crystal & symmetry & case & theory & median velocity of phonons carrying heat along the best-conducting direction [km/s] & median lifetime of the phonons responsible for heat conduction along the easiest heat-flow direction [ps] \\
\hline
LuBi$_2$O$_4$Br & P4/mmm & temperature: 300 K & r2SCAN & 1.9 & 14 \\
AuCd-type MoPt & - & temperature: 600 K & r2SCAN & 1.9 & 5.4 \\